Computed values

Experimentally, AlAs (F-43m) has an electron affinity of 3.5 eV (300 K). HSE06@PBE predicts that the (110) surface of zinc-blende AlAs in F-43m (8.1 Å film) has an electron affinity (EA) of 3.94 eV.
DFT-PBEsol gives a neutral carbon self-interstitial in SnSi2C3 in I-4m2, no. 119 (supercell size: 30 atoms) (remark: doubtful: the moment doesn't fit the electron count, so bands are partly filled on this k-mesh) a total magnetic moment per cell of 0.815 μB and a maximum local spin moment of 0.090 μB.
DFT-PBEsol gives a neutral missing rhodium atom in RuRhGa2 in Fm-3m, no. 225 (supercell size: 32 atoms) a mean radial shift ⟨Δr⟩ of the defect's first neighbours (negative if inward) of -0.053 angstrom and a largest displacement magnitude among host-lattice atoms of 0.053 angstrom.
DFT-PBE gives a neutral arsenic self-interstitial in Al6As5Sb in P3m1, no. 156 (relative to the pure elements, supercell of 36 atoms) a defect formation energy of 2.63 eV.
RPBE predicts that a two-dimensional structure of ferrous selenide (FeSe) in P4/nmm, no. 129 (1L) (remark: doubtful) has a density of states within about 0.2 eV of the Fermi energy of 0.729 states/eV per atom.
LAK gives nitrogen replacing oxygen in OICl in R-3, no. 148 (substitution level 1/12) (remark: doubtful: it includes the strain energy of another functional's geometry) a substitution energy of 3.69 eV.
DFT-PBEsol gives TaNbW2S5O3 in Cm, no. 8 a density of states within about 0.4 eV of the Fermi energy of 0.383 states/eV per atom and a formation energy referenced to the Cmm2 phases of TaNbW2O8 and TaNbW2S8 of 115.1 meV atom⁻¹.
revTPSS gives RuNiSi4 in P4/mmm, no. 123 a density of states within about 0.4 eV of the Fermi energy of 0.340 states/eV per atom.
DFT-PBE gives a neutral missing oxygen atom in rutile molybdenum dioxide (supercell size: 24 atoms) (remark: doubtful) a mean radial shift ⟨Δr⟩ of the defect's first neighbours (negative if inward) of -0.486 angstrom and a largest displacement magnitude among host-lattice atoms of 0.628 angstrom.
rVV10 gives 2H-MoTe2 in P63/mmc a hole effective mass (harmonic mean over directions) of 1.416 m_e.
PBE+D3(BJ) predicts that arsenic replacing selenium (next to 3 Mo) in W3MoS4Se4 in P-6m2, no. 187 (substitution level 1/12) has a calculated largest eigenvalue gap in the neighborhood of the Fermi level of 0.604 eV and a calculated energy separation between the highest filled and lowest empty states of 0.000 eV.
DFT-PBEsol predicts that the (010) surface plane of Cd3SSe2 in Imm2, no. 44 (film thickness 12.7 Å) has a mean nearest-neighbour distance of 2.544 angstrom, a slab thickness between the outermost nuclei of 11.02 angstrom and a shortest interatomic distance d_min of 2.483 angstrom.
DFT-PBEsol gives Si3Ge in Cc a ΔEf of 0.13 eV/atom.
DFT-r2SCAN predicts that a neutral Hf-on-Re antisite in HfReSi in P31m (27-atom cell) has a density of states within about 0.4 eV of the Fermi energy of 0.340 states/eV per atom.
DFT-PBE predicts that a neutral missing oxygen atom (6-fold site) in Sr2RuNbO6 in I4/m, no. 87 (supercell size: 30 atoms) has a mean radial shift ⟨Δr⟩ of the defect's first neighbours (negative if inward) of -0.078 angstrom and a largest displacement magnitude among host-lattice atoms of 0.207 angstrom.
PET-OMat-S (machine-learned potential) gives the (010) surface plane of distrontium cuprate (Sr2CuO3) in Immm, no. 71 (film thickness 3.9 Å) an E_surf of 0.84 J m-2.
TPSS gives a neutral missing hydrogen atom (site 2 of 4) in aluminium hydride (AlH3) in Pnnm, no. 58 (Al-rich limit, 48-atom supercell) (remark: doubtful: it includes the strain energy of another functional's geometry) a defect formation energy of 1.42 eV.
rev-vdW-DF2 gives a (100) surface slab of zinc(II) oxide (ZnO) (~11 Å thick, outermost Zn replaced by Cd) an electron affinity (EA) of 5.12 eV.
PET-OMat-S+D3(BJ) (machine-learned potential) gives the (110) surface plane of B1 yttrium mononitride (film thickness 20.8 Å) an E_surf of 2.57 J m-2.
DFT (LDA) predicts that In2Al2As3Sb in Amm2, no. 38 has a vt (polycrystal) of 2.468 km/s and a Debye characteristic temperature from elastic data of 275.4 K.
GLLB-SC gives In2SeS in R3m, no. 160 a calculated bandgap of 1.17 eV.
DFT-PBEsol predicts that the (100) surface plane of orthorhombic dinickel silicide (film thickness 7.4 Å) has a mean nearest-neighbour distance of 2.286 angstrom, a slab thickness between the outermost nuclei of 6.523 angstrom and a shortest interatomic distance d_min of 2.244 angstrom.
DFT-PBEsol gives the (001) surface of CaSeO4 in I41/a (8.7 Å film) a mean nearest-neighbour distance of 1.784 angstrom, a slab thickness between the outermost nuclei of 7.674 angstrom and a shortest interatomic distance d_min of 1.654 angstrom.
DFT (LDA) gives the (11-20) surface plane of GaBP2 in R3m, no. 160 (film thickness 7.0 Å) an electron affinity (EA) of 4.86 eV.
PBE+D3(BJ) gives the (11-20) surface of Cs2O in R-3m (6.4 Å film) (remark: doubtful: it includes the strain energy of another functional's geometry) an E_surf of 0.25 J m-2.
rev-vdW-DF2 gives a two-dimensional structure of MnPtS4 in P2/m, no. 10 (thickness of 2 layers) a mean nearest-neighbour distance of 2.351 angstrom, a vertical distance between the top and bottom atoms of 7.937 angstrom and a mean spacing of neighbouring layers of 5.335 angstrom.
rev-vdW-DF2 gives a two-dimensional structure of WHfSe4 in Cm, no. 8 (1L) a density of states within about 0.2 eV of the Fermi energy of 0.560 states/eV per atom.
DFT-PBEsol predicts that the (10-10) surface of EuIn2Bi2 in P-3m1 (9.2 Å film) has a magnetic moment of 1.41 μB/atom.
optB88-vdW gives a two-dimensional structure of 3R-tungsten disulphide in R3m, no. 160 (thickness of 4 layers) (remark: doubtful) an electron affinity (EA) of 4.14 eV.
r²SCAN+D3(BJ) predicts that TaWS3Se in P3m1, no. 156 has a density of states within about 0.4 eV of the Fermi energy of 0.323 states/eV per atom.
WC gives GaScO3 in Cm (remark: doubtful: it includes the strain energy of another functional's geometry) a ΔEf of -2.83 eV/atom.
DFT-PBEsol predicts that the (11-20) surface plane of LiAgF2 in P6_3/mmc, no. 194 (film thickness 7.3 Å) has an electron affinity (EA) of 4.46 eV.